PBEsol on HSE06 bands + spin-orbit coupling gives wurtzite indium(III) nitride (+1% uniaxial strain along [0001]) (remark: doubtful: the result may have an error that comes from the set-up or the analysis) an isotropic average of the electron mobility at T = 300 K of 5388 cm² V⁻¹ s⁻¹, an electron mobility along the stress direction at 300 K of 5740 cm² V⁻¹ s⁻¹ and a mean electron mobility transverse to the applied stress at 300 K of 5212 cm² V⁻¹ s⁻¹. Measurements on InN (wurtzite, P63mc) find an electron mobility of 3200 cm²/(V s) (298 K, low doping).

PBEsol on HSE06 bands + spin-orbit coupling predicts that zinc-blende ZnSe (space group F-43m, #216) (at 2 GPa) has an isotropic average of the electron mobility at T = 300 K of 842.2 cm² V⁻¹ s⁻¹ and a hole mobility at 300 K averaged over x, y and z of 88.33 cm² V⁻¹ s⁻¹. In the lab, ZnSe (F-43m) at ambient pressure shows an electron mobility of 0.054 m²/(V s) (300 K, Hall mobility, highest value) and a hole mobility of 28 cm²/(V s) (298 K).

PBEsol on HSE06 bands + spin-orbit coupling predicts that ordered AlAs0.5Sb0.5 (space group P-4m2, #115) (+1% biaxial strain in the (001) plane) has an isotropic average of the electron mobility at T = 300 K of 1404 cm² V⁻¹ s⁻¹, a mean mobility of electrons parallel to the strained plane at T = 300 K of 1399 cm² V⁻¹ s⁻¹ and a μe at 300 K (⊥ strained plane) of 1414 cm² V⁻¹ s⁻¹.

PBEsol on HSE06 bands + spin-orbit coupling predicts that wurtzite zinc(II) sulfide (space group P6_3mc, #186) (+2% biaxial strain in the (0001) plane) has an isotropic average of the electron mobility at T = 300 K of 419.4 cm² V⁻¹ s⁻¹, a mean mobility of electrons parallel to the strained plane at T = 300 K of 422.1 cm² V⁻¹ s⁻¹, a μe at 300 K (⊥ strained plane) of 414.0 cm² V⁻¹ s⁻¹, a hole mobility at 300 K averaged over x, y and z of 53.53 cm² V⁻¹ s⁻¹, a 300 K average hole mobility in the plane of the applied strain of 34.61 cm² V⁻¹ s⁻¹ and a hole mobility perpendicular to the strained plane at 300 K of 91.36 cm² V⁻¹ s⁻¹. Experiment gives unstrained ZnS (phase not stated) an electron mobility of 180 cm²/(V s) (300 K, high-purity) and a hole mobility of 10 cm²/(V s) (300 K, high-purity).

PBEsol on HSE06 bands + spin-orbit coupling predicts that SrAlSiH (space group P3m1, #156) (remark: doubtful) has an isotropic average of the electron mobility at T = 300 K of 153.7 cm² V⁻¹ s⁻¹, a basal-plane component of the electron mobility tensor at 300 K of 211.7 cm² V⁻¹ s⁻¹, a μn (∥ c, T = 300 K) of 37.64 cm² V⁻¹ s⁻¹, a mean mobility of electrons parallel to the strained plane at T = 300 K of 211.7 cm² V⁻¹ s⁻¹ and a μe at 300 K (⊥ strained plane) of 37.64 cm² V⁻¹ s⁻¹.

PBEsol on HSE06 bands + spin-orbit coupling predicts that InBPSb (space group R3m, #160) has an isotropic average of the electron mobility at T = 300 K of 283.3 cm² V⁻¹ s⁻¹, a basal-plane component of the electron mobility tensor at 300 K of 260.4 cm² V⁻¹ s⁻¹, a μn (∥ c, T = 300 K) of 329.3 cm² V⁻¹ s⁻¹, a mean mobility of electrons parallel to the strained plane at T = 300 K of 260.4 cm² V⁻¹ s⁻¹, a μe at 300 K (⊥ strained plane) of 329.3 cm² V⁻¹ s⁻¹ and a hole mobility at 300 K averaged over x, y and z of 896.1 cm² V⁻¹ s⁻¹.

PBEsol on HSE06 bands + spin-orbit coupling gives ordered Ga0.5Al0.5N (space group R3m, #160) (+1.6% biaxial strain in the (0001) plane) an isotropic average of the electron mobility at T = 300 K of 1414 cm² V⁻¹ s⁻¹, a mean mobility of electrons parallel to the strained plane at T = 300 K of 1475 cm² V⁻¹ s⁻¹, a μe at 300 K (⊥ strained plane) of 1293 cm² V⁻¹ s⁻¹, a hole mobility at 300 K averaged over x, y and z of 47.95 cm² V⁻¹ s⁻¹, a 300 K average hole mobility in the plane of the applied strain of 40.16 cm² V⁻¹ s⁻¹ and a hole mobility perpendicular to the strained plane at 300 K of 63.55 cm² V⁻¹ s⁻¹. In the lab, Ga0.5Al0.5N (alloy, P63mc) shows an electron mobility of 74 cm²/(V s) (film, 4.4e+18 carriers per cm³, n-type, Si-In co-doped). In the lab, Ga0.5Al0.5N (alloy, wurtzite, P63mc) shows a hole mobility of 2.7 cm²/(V s) (film, 2.2e+17 carriers per cm³, p-type, Mg-doped, on AlN/sapphire template).

PBEsol on HSE06 bands + spin-orbit coupling predicts that NaInSe2 (space group R-3m, #166) (at 2 GPa) has an isotropic average of the electron mobility at T = 300 K of 92.30 cm² V⁻¹ s⁻¹, a basal-plane component of the electron mobility tensor at 300 K of 99.78 cm² V⁻¹ s⁻¹, a μn (∥ c, T = 300 K) of 77.34 cm² V⁻¹ s⁻¹, a hole mobility at 300 K averaged over x, y and z of 13.12 cm² V⁻¹ s⁻¹, a μh in the basal plane at 300 K of 17.96 cm² V⁻¹ s⁻¹ and a hole mobility parallel to c at T = 300 K of 3.436 cm² V⁻¹ s⁻¹.

PBEsol on HSE06 bands + spin-orbit coupling gives CuAu-ordered Ga0.5Al0.5As (space group P-4m2, #115) (-1.2% uniaxial strain along [001]) an isotropic average of the electron mobility at T = 300 K of 1216 cm² V⁻¹ s⁻¹, an electron mobility along the stress direction at 300 K of 1219 cm² V⁻¹ s⁻¹, a mean electron mobility transverse to the applied stress at 300 K of 1214 cm² V⁻¹ s⁻¹, a hole mobility at 300 K averaged over x, y and z of 249.6 cm² V⁻¹ s⁻¹, a hole mobility parallel to the applied stress at 300 K of 296.2 cm² V⁻¹ s⁻¹ and an average μh normal to the stress axis at 300 K of 226.3 cm² V⁻¹ s⁻¹.

PBEsol on HSE06 bands + spin-orbit coupling gives rock-salt barium telluride (space group Fm-3m, #225) (-1.5% uniaxial strain along [110]) an isotropic average of the electron mobility at T = 300 K of 57.35 cm² V⁻¹ s⁻¹, an electron mobility along the stress direction at 300 K of 57.30 cm² V⁻¹ s⁻¹, a mean electron mobility transverse to the applied stress at 300 K of 57.38 cm² V⁻¹ s⁻¹, a hole mobility at 300 K averaged over x, y and z of 42.44 cm² V⁻¹ s⁻¹, a hole mobility parallel to the applied stress at 300 K of 48.83 cm² V⁻¹ s⁻¹ and an average μh normal to the stress axis at 300 K of 39.25 cm² V⁻¹ s⁻¹.

PBEsol on HSE06 bands + spin-orbit coupling predicts that AlBNAs (space group R3m, #160) (-2% uniaxial strain along [0001]) has an isotropic average of the electron mobility at T = 300 K of 377.4 cm² V⁻¹ s⁻¹, an electron mobility along the stress direction at 300 K of 399.1 cm² V⁻¹ s⁻¹ and a mean electron mobility transverse to the applied stress at 300 K of 366.5 cm² V⁻¹ s⁻¹.

PBEsol on HSE06 bands + spin-orbit coupling gives ZB gallium(III) arsenide (-2% biaxial strain in the (001) plane) an isotropic average of the electron mobility at T = 300 K of 8445 cm² V⁻¹ s⁻¹, a mean mobility of electrons parallel to the strained plane at T = 300 K of 8598 cm² V⁻¹ s⁻¹, a μe at 300 K (⊥ strained plane) of 8138 cm² V⁻¹ s⁻¹, a hole mobility at 300 K averaged over x, y and z of 848.4 cm² V⁻¹ s⁻¹, a 300 K average hole mobility in the plane of the applied strain of 991.7 cm² V⁻¹ s⁻¹ and a hole mobility perpendicular to the strained plane at 300 K of 561.7 cm² V⁻¹ s⁻¹. Measurements on unstrained GaAs (F-43m) find a hole mobility of 400 cm²/(V s) (bulk). Measurements on unstrained GaAs (zinc blende, F-43m) find an electron mobility of 0.85 m²/(V s) (298 K).